* amorphous InGaZnO4 with a low mass density of 5.53 g cm⁻³, O atom (bonded to 2 In and 1 Zn at 1.86 to 2.06 Å), pristine structure from quench run 8: r2SCAN (remark: such values missed their lab check; a learned potential made the glass) oxygen-17 quadrupolar coupling C_Q 5.30 MHz, EFG asymmetry parameter η 0.35
* non-crystalline In–Ga–Zn oxide with [In]:[Ga]:[Zn] = 1:4:1, O atom (bonded to 2 Ga and 2 Zn; 2.66 Å from the defect) at an O vacancy holding one H (charge -1; as H on metal; the missing O was bonded to 3 Ga; nearest metals Ga at 1.8 Å, Ga at 2.0 Å, Ga at 2.3 Å, In at 2.8 Å and Ga at 2.9 Å): LAK on r²SCAN geometries (remark: such values missed their lab check; a learned potential made the glass; metals trap two of the electrons, and in HSE06 such forms are almost never as stable as charge +1; includes a lasting rearrangement of the glass) oxygen-17 quadrupolar coupling C_Q -3.22 MHz